- Ti₂Ir₂Rh₃Pt (Fmmm): PBEsol formation energy -0.73 eV/atom
- La₂CoGa (R3m): BEEF-vdW (remark: doubtful: it relaxed to a cell whose proportions differ from the given one's by over 8%) formation energy -0.29 eV/atom